DFT results

compound, space group, system, method, remark, result
α-quartz silicon(IV) oxide, -, "Pt substituting for Si (PtSi), net spin 1 μB at charge +1 and 2 μB at charge 0", HISS, "the spin is unsure; a lower electronic state was found; such barriers missed their lab check, and real ones can be far lower", "ΔE_b for h⁺ capture (Marcus), initial charge state 0 0.04 eV"
beta-Si3N4, P63/m, "Ir on Si's site, net spin 2 μB at charge -1 and 1 μB at charge -2", HSE, "the spin is unsure; the carrier changes its orbital on the way; such barriers missed their lab check, and real ones can be far lower", Marcus activation energy for electron capture by the defect in charge state -1 0.29 eV